Simulation summary

LaScNi4 (space group F-43m), Hf substitutional on Sc, 1 out of 4 by DFT (PBEsol) => ΔE_sub 0.53 eV
NaBa3Ru2O9 (space group P-3m1) by DFT (PBEsol) => N(E) within ~0.4 eV of EF 0.602 states/eV per atom